Calculated properties

Formula, Symmetry, System, Functional, Remark, a-axis lattice thermal conductivity of a single 100 nm grain [W/m-K], Intragrain lattice thermal conductivity along b for a grain size of 100 nm [W/m-K], "Single-grain lattice thermal conductivity κl (c axis, 100 nm grain) [W/m-K]"
Na2SnF6, P42/mnm, at 300 K, r2SCAN meta-GGA, -, 1.9, 1.9, 1.4
LaMnOSe2, #12, for T = 300 K, r2SCAN meta-GGA, "metallic, and in good metals electrons carry most of the heat; the lattice part leaves out scattering by electrons, so may be too high", 2.6, 3.1, 2.0